{"formula": "BiGeTe3", "sg": "R-3", "case": "temperature: 900, bands: hse06, doping: 20", "xc": "Boltzmann transport at a constant relaxation time (r2SCAN's bands fitted to HSE06's, with spin-orbit coupling)", "constant-relaxation-time thermoelectric power for 10²⁰ holes/cm³ at 900 K [μV K⁻¹]": 243, "conductivity effective mass at a hole concentration of 10²⁰ cm⁻³ and 900 K [m_0]": 0.69, "p-type N_v*K* at 900 K and a carrier density of 10²⁰ cm⁻³": 1.8, "p-type power factor maximised over carrier concentration at 900 K for a 10 fs scattering time [μW/(cm K²)]": 29.6, "(S²σ)_max for hole doping along the highest-PF axis (CRTA, τ = 10 fs, T = 900 K) [μW/(cm K²)]": 34.0, "best-to-worst-axis S²σ ratio at 900 K, at the hole concentration that maximizes the best-axis S²σ": 1.6}